Relaxed structures from a DFT study of cleavage through a sheet of Bi on N sites in the (10-10) plane of AlN (P63mc); wurtzite structure, 1.62 Bi per nm² or 1 per 4 primitive cells of the plane, neutral cell, cut between atomic planes 1.79 Å apart, with Al and N outermost on both sides

They can include metastable forms, forms that only their symmetry keeps from distorting, and reference structures, such as a clean host or a free molecule. Many lattices were held, and may come from another functional. Learned potentials proposed many of the starting structures, and made any amorphous part.

A slab (32 Al, 1 Bi and 31 N atoms), relaxed in r2SCAN with the first 16 atoms held:
64
Lattice="6.2097 -4.9754 0 6.2097 4.9754 0 0 0 21.5" pbc="T T F"
N 6.21 -4.375 9.835
Al 3.105 -2.476 9.835
Al 6.21 -2.476 9.835
Al 9.314 -2.476 9.835
N 3.105 0.6 9.835
N 6.21 0.6 9.835
N 9.314 0.6 9.835
Al 6.21 2.499 9.835
Al 6.21 -4.964 11.628
N 3.105 -1.887 11.628
N 6.21 -1.887 11.628
N 9.314 -1.887 11.628
Al 3.105 0.011 11.628
Al 6.21 0.011 11.628
Al 9.314 0.011 11.628
N 6.21 3.088 11.628
N 3.105 -2.383 6.313
N 6.21 -2.382 6.313
N 9.314 -2.383 6.313
N 6.21 2.592 6.314
Al 6.21 -4.111 6.565
Al 3.105 0.864 6.566
Al 6.21 0.864 6.57
Al 9.314 0.864 6.566
Al 4.657 -1.792 7.029
Al 7.762 -1.792 7.029
Al 4.657 3.183 7.029
Al 7.762 3.183 7.029
N 1.552 0.101 7.104
N 4.656 0.1 7.106
N 7.763 0.1 7.106
N 10.867 0.101 7.104
N 4.657 -1.9 8.987
N 7.762 -1.9 8.987
Al 1.553 -0.028 9.016
Al 4.659 -0.029 9.02
Al 7.76 -0.029 9.02
Al 10.866 -0.028 9.016
N 4.657 3.078 8.987
N 7.762 3.078 8.987
Al 4.668 -2.48 12.498
Al 7.751 -2.48 12.498
N 1.536 0.6 12.542
N 4.661 0.596 12.481
N 7.758 0.596 12.481
N 10.883 0.6 12.542
Al 4.658 2.481 12.477
Al 7.761 2.481 12.477
N 4.674 -1.849 14.311
N 7.745 -1.849 14.311
Al 4.688 0.063 14.346
Al 7.731 0.063 14.346
N 4.645 3.113 14.291
N 7.774 3.113 14.291
Al 1.642 0.016 14.399
Al 10.777 0.016 14.399
Al 3.093 2.391 14.959
Al 6.21 2.44 15.023
Al 9.326 2.391 14.959
N 3.169 0.646 15.114
N 9.25 0.646 15.114
N 6.21 0.661 15.134
Al 6.21 -2.407 15.175
Bi 6.21 -4.56 16.653

A periodic cell of the crystal with a sheet of the guest (32 Al, 1 Bi and 31 N atoms), relaxed in r2SCAN with its height free:
64
Lattice="6.2097 -4.9754 0 6.2097 4.9754 0 0 0 10.9845" pbc="T T T"
N 3.122 -1.913 0.898
N 9.3 -1.913 0.898
Al 3.085 -0.004 0.91
Al 9.337 -0.004 0.91
N 6.211 -1.723 0.997
Al 6.211 0.148 0.996
N 6.211 2.939 1.007
Al 6.211 4.802 1.342
Al 4.685 -2.471 1.838
Al 7.737 -2.471 1.838
N 4.611 0.593 1.861
N 7.812 0.593 1.861
Al 4.602 2.458 1.869
Al 7.82 2.458 1.869
N 1.595 0.58 1.967
N 10.828 0.58 1.967
Al 4.662 -0.01 3.644
Al 7.76 -0.01 3.644
N 4.662 -1.908 3.66
N 7.76 -1.908 3.66
Al 1.588 0.005 3.74
Al 10.834 0.005 3.74
N 4.651 3.079 3.668
N 7.771 3.079 3.668
N 6.211 -4.396 4.61
Al 3.113 -2.49 4.571
Al 6.211 -2.496 4.582
Al 9.309 -2.49 4.571
N 3.147 0.594 4.574
N 6.211 0.581 4.556
N 9.275 0.594 4.574
Al 6.211 2.489 4.567
Al 3.16 -0.005 6.33
Al 9.263 -0.005 6.33
Al 6.211 -4.963 6.423
N 3.117 -1.897 6.368
N 6.211 -1.926 6.397
N 9.305 -1.897 6.368
Al 6.211 -0.022 6.356
N 6.211 3.087 6.378
N 1.64 0.579 7.234
N 10.782 0.579 7.234
Al 4.653 2.471 7.247
Al 7.769 2.471 7.247
Al 4.65 -2.476 7.33
Al 7.772 -2.476 7.33
N 4.683 0.599 7.253
N 7.739 0.599 7.253
Al 1.902 -0.186 8.937
Al 10.521 -0.186 8.937
N 4.596 -1.715 9.075
N 7.826 -1.715 9.075
Al 4.669 0.165 9.086
Al 7.754 0.165 9.086
N 4.589 2.934 9.08
N 7.833 2.934 9.08
Bi 6.211 -4.26 10.094
Al 3.182 -2.506 10.067
Al 9.241 -2.506 10.067
Al 6.211 -1.813 10.077
N 3.179 0.593 10.08
N 6.211 0.569 10.087
N 9.243 0.593 10.08
Al 6.211 2.595 10.073
